Computed values

| crystal | space group | system | theory | remark | result |
|---|---|---|---|---|---|
| Al2HfTi3 | P-3m1 | Zr_Ti (14-fold site), 5.56% Zr | optB88-vdW | - | N(E) within ~0.4 eV of E_F 1.009 states/eV per atom |
| Mn2SiTa | Fm-3m | - | optB86b-vdW | doubtful: it includes the strain energy of another functional's geometry | formation energy per atom -0.4 eV/atom |
| strontium carbonate(110) surface | Ama2 | 5.4 Å film | HISS | - | calculated lowest direct bandgap 5.938 eV |
| AgIn | P6/mmm | - | r2SCAN | - | formation energy per atom 0.0 eV/atom |
| As2AuCs3K2 | R-3m | - | N12 | doubtful | hole effective mass m_h* harmonically averaged over directions 0.989 m₀ |
| FeTa4Zn(101) surface | P4/mcc | 5.8 Å film | LDA | - | calculated E_gap 0.0 eV |
| Ga4Nb2Ti | I4/mmm | - | r2SCAN+SOC | doubtful: it includes the strain energy of another functional's geometry | formation energy per atom -0.4 eV/atom |
| AuLa4Ru(001) surface | C2/c | 12.2 Å film | PBEsol | - | calculated E_gap 0.0 eV |
| Pd3Te2(0001) surface | R32 | 5.3 Å film | HISS | - | N(E) within ~0.2 eV of E_F 0.436 states/eV per atom |
| Sc2AlN3 | I4/mmm | - | MS2 | - | conduction-band effective mass 0.24 m₀ |
| Ag3SbO4 | P-43n | - | PBEsol | - | N(E) within ~0.4 eV of E_F 0.398 states/eV per atom; ω_max(Γ) of the simulation cell 628.5 1/cm |
| Mg3SeTe2 | Cc | (010) surface, 20.0 Å film | mTASK | - | conduction band minimum below the vacuum level 1.6 eV |
| CuGaZr(110) surface | F-43m | 6.3 Å film | PBEsol | - | surface energy σ 2.1 J/m² |
| EuCdPb | P63mc | (11-20) surface, 5.0 Å film | r2SCAN | doubtful: it includes the strain energy of another functional's geometry | surface energy σ 0.8 J/m² |
| As5B4Ga(100) surface | Imm2 | 6.9 Å film | PBEsol+D3(BJ) | - | E_vac − E_VBM 5.3 eV |
| AsHgSbSr2 | Cmc21 | - | HSE06 | - | calculated E_gap 0.4 eV |